Calculated properties

| formula | symmetry | system | functional | computed band gap [eV] |
|---|---|---|---|---|
| In4AlAs5 | I-4, tetragonal | (100) facet, 19.0 Å film | N12-SX | 1.51 |